Compound	Space group	Case	Theory	Average of the principal surface stresses (mean of both faces, tension positive) [N/m]
monoclinic ZnSbN(001) surface	#8	top layer Sb, then Zn, Zn, Sb and N and, on the other side, top layer N, then N and Sb	r2SCAN+rVV10	0.0